Calculated properties

| Crystal | Symmetry | Case | Method | Remark | Hole conductivity effective mass (directional harmonic mean) [m₀] |
|---|---|---|---|---|---|
| Na6CdBr8 | Fm-3m | keeping the Na6CdCl8 lattice | DFT (PBEsol) | doubtful | 1.327 |